Computed values

lanthanum fluorosulfide (LaSF) (P4/nmm), (111) surface plane; r²SCAN+D4; surface formation energy 0.83 J m-2